First-principles data

We ran HISS on AuGaSTe (I212121) and found that its calculated direct band gap is 1.002 eV and its mh* (harmonic average over directions) is 0.216 m_0.

We ran PET-OMAD-S (machine-learned potential) on Sn3Si5GeC3 (Cm) and found that its lowest ω_opt(Γ) (< 0 if imaginary) is 100.6 cm⁻¹.

When YHfRuAg intermetallic (P4mm) is calculated with PET-MAD-S 1.6 (machine-learned potential) (remark: without LO-TO splitting), the highest-frequency Γ mode without LO–TO splitting is 187 cm⁻¹.

When CsSbCl6 (R-3) (+2.4% biaxial strain in the (0001) plane) is calculated with PET-OMat-S (machine-learned potential), the mean atomic volume is 36.1 Å^3/atom.

When MgCdSSe (P3m1) (-0.5% biaxial strain in the (0001) plane) is calculated with PET-OMAD-S (machine-learned potential), the mean atomic volume is 25.2 Å^3/atom.

We ran PBEsol on HfTi2B6 (P6/mmm) (on the lattice of HfZr2B6) and found that its electrical resistivity at 300 K is 9.5 uOhm cm.

When SrBi2O4 (C2/m) (-0.75% biaxial strain in the (100) plane) is calculated with HSE06+D3(BJ), the mean atomic volume is 17.0 Å^3/atom.

We ran PBEsol on TiMoRu intermetallic (P4/nmm) and found that its K0 is 229 GPa.

We ran SevenNet-l3i5 (machine-learned potential) on SmAg2In (I4/mmm) and found that its formation energy per atom is -0.38 eV/atom.

We ran PBEsol+DMFT on WMoSiGe3 (Cm) and found that its max. long-lived d moment (PM state) is 0.057 Bohr magnetons, its highest instantaneous on-site magnetic moment of the d electrons is 1.697 Bohr magnetons and its quasiparticle mass renormalisation is 1.031.

We ran r2SCAN on AgInSn (Amm2) and found that its cell length a is 3.056 angstrom, its b-axis length is 3.485 angstrom, its c-axis length is 12.99 angstrom, its mass per unit volume is 8.192 g/cc and its average nearest-neighbor distance ⟨dNN⟩ is 3.010 angstrom.

When Zr5Ta (P-62m) is calculated with HISS (remark: doubtful: the cell is unstable against strain in DFT), the elastic constant C44 is 49.15 GPa, the Poisson's ratio νH in the Hill approximation is 0.332, the longitudinal sound velocity vl (polycrystalline) is 4.733 km s⁻¹, the transverse wave speed cT in a polycrystalline solid is 2.372 km s⁻¹ and the θD from the mean sound velocity is 280.0 K.